DFT results

rev-vdW-DF2 gives the reaction Rh(hfac)(CO)2* → Rh(hfac)(CO)* + CO* on Rh(211) precovered with 5.6 Al per nm² (1.78 nm² cell, hfac: hexafluoroacetylacetonate) (remark: this method missed its lab check on clean surfaces' barriers; it binds differently on the clean surface) a difference in gas-referenced transition-state energy between the covered and clean surfaces (covered − clean) of -1.44 eV.
PBEsol gives a Nb monomer on Pd(111) (remark: the same calculation in r2SCAN+rVV10 missed its lab check on barriers) an adatom migration barrier for hopping in the most favourable direction of 0.106 eV.
r²SCAN+rVV10 on rescaled rev-vdW-DF2 geometries gives Ni-substituted Ti(0001) (one host atom replaced in the top layer) (remark: the same calculation in rev-vdW-DF2 missed its lab check on pure metals; magnetic, but relaxed without spin) a substitution energy E_sub (Ni from FM bulk Ni, Ti to bulk Ti) of -0.58 eV and an energy of the impurity at this site relative to the same kind of site 4.5 Å deep (negative means more stable here) of -0.54 eV.
HSE06 on r²SCAN+rVV10 geometries gives polar orthorhombic (Pca21) Hf0.5Zr0.5O2 with Sc on 12.5% of the cation sites and compensating vacancies on 3.12% of the O sites ((001) film at -2% biaxial strain, one quasi-random Hf14Zr14Sc4O62 cell, uniform polarization reversal with the polar and spacer layers swapping roles) (remark: not checked against measurements; the polar phase is strongly distorted) an energy barrier for polarization reversal of 41.7 meV per formula unit.